Simulation summary

formula	symmetry	system	method	remark	result
PtPd3Si2Ge2	Cmc2_1	-	GGA-PBE	doubtful: it includes the strain energy of another functional's geometry	formation energy -0.50 eV per atom
Heusler ScCu2In(110) slab	Fm-3m	film thickness 4.5 Å	GGA-PBEsol	-	surface energy 1.48 J/m²
In2GaSb3(100) slab	I-4m2	film thickness 6.9 Å	GGA-PBE	-	ionization potential 4.55 eV
AlInGa6Sb6As2	Imm2	-	r²SCAN+rVV10	-	formation energy -0.21 eV per atom